Au₂ScY₂ in P4/mbm, (101) face, 11.8 Å thick film by HSE → vacuum work function 3.21 eV
IrOSc₃ in Cmcm, O-site Se, substituted fraction x = 1/6 by optB88-vdW → D(E) averaged from about 0.4 eV below to about 0.4 eV above E_F 0.747 states/eV per atom
W5Al in C2/m by EAM (force field) → Debye temperature from elastic constants 351.7 K
Ge₆Mo₂W in Fmmm, (100) face, 4.7 Å thick film by r²SCAN → D(E) averaged from about 0.2 eV below to about 0.2 eV above E_F 0.714 states/eV per atom
CN₂VW₂ in P-6m2 by MACE-MPA-0 (machine-learned potential) → elastic modulus C44 104.2 GPa, ν (Hill average) 0.323, longitudinal sound speed in the polycrystalline material 6.257 km s⁻¹, transverse wave speed c_T in a polycrystalline solid 3.197 km s⁻¹, Debye temperature from elastic constants 502.0 K
In₅RbS₈ in C2/m, S-site As (site 4 of 4), substituted fraction x = 1/16 by r²SCAN+rVV10 → net μ_spin per cell 1 μB, largest atomic spin magnetic moment 0.378 μB
NbSn₄Ti in I4/mcm, Nb-site Mo, substituted fraction x = 1/4 by MACE-MPA-0 (machine-learned potential) → ΔE_sub 0.22 eV
Sr2NH in Fd-3m by r²SCAN → Hill-averaged shear modulus G_H 34.28 GPa, VRH Young's modulus 82.61 GPa, elastic modulus C11 88.63 GPa, elastic modulus C12 25.67 GPa, elastic modulus C44 36.29 GPa, ν (Hill average) 0.205
Mg₃Rh₂Sc₃ in P-62m by AM05 → D(E) averaged from about 0.4 eV below to about 0.4 eV above E_F 0.750 states/eV per atom
Au₂CuPd₅ in I4/mmm, neutral antisite Cu on the Au sublattice, 32-atom supercell by SOGGA → D(E) averaged from about 0.4 eV below to about 0.4 eV above E_F 1.122 states/eV per atom
Ba₃LaO₉Ta₂ in P-3m1, Ta-site Sb, substituted fraction x = 1/6 by r²SCAN → unit-cell parameter a 6.077 Å, lattice constant c 7.412 Å, mean dopant-site bond length (CN = 6) 2.277 Å, relative variation of the volume per atom 1.726 %
Pt2Cu in I41/amd by EAM (force field) → V/N 14.5 Å3/atom
Ge₂Sn in Imma, (110) face, 8.0 Å layer with hydrogen surface passivation by r²SCAN → VBM depth below vacuum 4.92 eV
HNbS₂, S-site Se in a sheet, substituted fraction x = 1/18 by r²SCAN (remark: doubtful) → VBM depth below vacuum 6.93 eV
CsAcS2 in R-3m, (11-20) surface, 11.1 Å film by r²SCAN+rVV10 → EA 1.59 eV
Cd₂S₂SeZn in P1 by HISS → calculated widest DOS gap near the Fermi level E_F 2.370 eV, calculated E_LUMO − E_HOMO 2.370 eV